Within SevenNet-l3i5 (machine-learned potential), magnesium zinc cadmium oxide (Mg$_{4}$ZnCdO$_{6}$) (#8) is found to have a mean atomic volume of 13.0 Å³/atom.

Within PBE+D3(BJ), NbSSe (#156) is found to have a N(E) within ~0.2 eV of E$_{F}$ of 0.566 states/eV per atom and a mean Fermi speed of 4.754 10⁵ m/s.

A germanium substitutional on silicon ($\mathrm{Ge_{Si}}$) in stishovite (silicon dioxide) (1 in 8) was studied in LDA (remark: doubtful: it includes the strain energy of another functional's geometry), where its substitution energy E$_{sub}$ equals 3.31 eV.

Within PBEsol, intermetallic PtPb$_{4}$ (001) (#68) (6.7 Å film) is found to have an E$_{vac}$ − E$_{F}$ of 3.83 eV.

A sheet of Bi4SSe3Te2 (C2/m) (1 layer) was studied in PBE+D3(BJ), where its E$_{vac}$ − E$_{CBM}$ equals 4.74 eV.

Nb$_{2}$CN (010) (#12) (6.3 Å film) was studied in PBE, where its E$_{vac}$ − E$_{F}$ equals 3.74 eV.

Within LDA, CoNiGeSi (010) (#11) (4.9 Å film) is found to have an E$_{vac}$ − E$_{F}$ of 4.69 eV.

Sn substituting for As in Sb3AsSe3 (R3m) (1 in 4) was studied in PBEsol+D3(BJ), where its calculated largest gap near E$_{F}$ equals 1.173 eV and its calculated HOMO-LUMO energy gap ΔE$_{HL}$ equals 0.000 eV.

Within LDA, a 2D slab of MoSeTe (#164) (3 layers) is found to have an electron effective mass of 0.56 mₑ.

A sheet of SbNbTe4 (Pmn21) (2 layers) was studied in PBE+D3(BJ), where its E$_{vac}$ − E$_{F}$ equals 4.36 eV.

Within r2SCAN, TiGeSi$_{2}$C$_{2}$Sn$_{2}$ (#156) is found to have a N(E) within ~0.4 eV of E$_{F}$ of 0.296 states/eV per atom, a spin polarization near E$_{F}$ of 33.88 % and a maximum atom-resolved spin moment of 1.296 μB.

Experimentally, Ge (Fd-3m) has a vacancy formation energy of 2 eV (quenching). A neutral monovacancy ($\mathrm{V_{Ge}}$) in diamond-cubic germanium (#227) (32-atom cell, from the pure elements) was studied in PET-OMat-S (machine-learned potential), where its formation enthalpy equals 2.43 eV.

Within r2SCAN, Al$_{4}$SbP$_{3}$ (#215) is found to have a mean atomic volume of 22.5 Å³/atom.

The (11-20) surface of Al2NP (R3m) (5.2 Å film) was studied in PBE, where its ionization potential (IP) equals 5.21 eV.

The (11-20) surface of Cd2SeTe (P3m1) (4.4 Å film) was studied in LDA, where its E$_{surf}$ equals 0.31 J/m².

Measurements on WC (P-6m2) find a mean surface energy of 2.8 J/m². Within PBE, tungsten carbide (001) (#63) (7.4 Å film) (remark: doubtful: it includes the strain energy of another functional's geometry) is found to have an E$_{surf}$ of 3.35 J/m².

A neutral vacancy on the germanium sublattice ($\mathrm{V_{Ge}}$) (site 6 of 9) in Ge$_{3}$Si (#156) (48-atom cell) was studied in LDA (remark: doubtful), where its net spin magnetisation per cell equals 0.000 μB.

The (11-20) surface of LaY (P-6m2) (5.3 Å film) was studied in SevenNet-0 (machine-learned potential), where its E$_{surf}$ equals 0.46 J/m².

Within MACE-MPA-0 (machine-learned potential), a chlorine substitutional on oxygen ($\mathrm{Cl_{O}}$) (site 2 of 4) in strontium hafnium tantalum oxide (Sr$_{3}$Hf$_{2}$TaO$_{9}$) (#123) (1 in 18) is found to have a substitution energy E$_{sub}$ of 4.63 eV.

A nickel substitutional on platinum ($\mathrm{Ni_{Pt}}$) in intermetallic PtHgSn (#216) (1 in 8) was studied in SevenNet-0 (machine-learned potential), where its substitution energy E$_{sub}$ equals 0.75 eV.

Within SevenNet-0 (machine-learned potential), a neutral vacancy on the arsenic sublattice ($\mathrm{V_{As}}$) in Ge$_{2}$As$_{2}$Te$_{5}$ (#164) (36-atom cell, from the pure elements) (remark: doubtful: it includes the strain energy of another functional's geometry) is found to have a formation enthalpy of 0.30 eV.

The (100) surface of YAg2 (I4/mmm) (7.3 Å film) was studied in PBE, where its N(E) within ~0.2 eV of E$_{F}$ equals 0.667 states/eV per atom.

The (001) surface of TiGe2O6 (C2/c) (7.9 Å film) was studied in HSE06, where its calculated energy gap equals 0.48 eV.

Within PET-OMat-S (machine-learned potential), intermetallic FeCo$_{2}$Pd (#99) is found to have a G$_{VRH}$ of 69.29 GPa, a VRH-averaged elastic modulus E of 182.5 GPa, a C11 of 275.6 GPa, a C12 of 69.53 GPa, a C13 of 145.3 GPa and a C33 of 227.0 GPa.

Within PBEsol, Sn$_{3}$SSe$_{2}$ (#164) is found to have a cell length a of 4.154 Å and a length of lattice vector c of 10.16 Å.

Neutral titanium on the tin site ($\mathrm{Ti_{Sn}}$) in titanium tin telluride (TiSnTe$_{4}$) (#10) (24-atom cell) was studied in LDA, where its N(E) within ~0.4 eV of E$_{F}$ equals 0.545 states/eV per atom.

tungsten ruthenium nitride (WRuN) (#129) was studied in PBE+rVV10L (remark: doubtful: it includes the strain energy of another functional's geometry), where its heat of formation equals -0.09 eV/atom.

Within revTPSS, a neutral vacancy on the titanium sublattice ($\mathrm{V_{Ti}}$) in titanium aluminide (#187) (36-atom cell, Al-rich) (remark: doubtful: it includes the strain energy of another functional's geometry) is found to have a formation enthalpy of 2.07 eV.

Within HSEsol, tungsten molybdenum telluride (WMoTe$_{4}$) (#8) is found to have a calculated min. direct gap of 1.389 eV.

When MgSiN2 (Pna21) is measured, the band gap is 5.6 eV (X-ray emission and absorption). Within revTPSS, orthorhombic magnesium silicon nitride is found to have a calculated largest gap near E$_{F}$ of 3.946 eV and a calculated HOMO-LUMO energy gap ΔE$_{HL}$ of 3.946 eV.

intermetallic TiMo (100) (#65) (4.7 Å film) was studied in r2SCAN (remark: doubtful: it includes the strain energy of another functional's geometry), where its E$_{surf}$ equals 2.60 J/m².

Within PET-OMat-S (machine-learned potential), the (11-20) surface of CoPtSi4 (R-3m) (5.8 Å film) is found to have an E$_{surf}$ of 1.30 J/m².